First-principles data

At the rev-vdW-DF2 level, CHCHCH adsorbed on Rh(211) shows a shortest C–Rh bond length between adsorbate and surface of 2.03 Å, a d(C–H) in the adsorbate of 1.10 Å and a C–C bond length in the adsorbate of 1.43 Å.

According to rev-vdW-DF2, CpH adsorbed on Al/Rh-terminated RhAl(110) has a shortest C–Rh bond length between adsorbate and surface of 2.25 Å and a r_max(C–C), adsorbate-internal bonds of 1.52 Å.

According to rev-vdW-DF2, CH3NC(CH2)NCH3 adsorbate on Si-terminated RhSi(011) with the MnP structure (lattice axes b < a < c) has a shortest C–Rh bond length between adsorbate and surface of 2.36 Å, a shortest N–Si bond length between adsorbate and surface of 1.80 Å, a C–C bond length in the adsorbate of 1.40 Å and a max. C-N bond length (adsorbate) of 1.47 Å.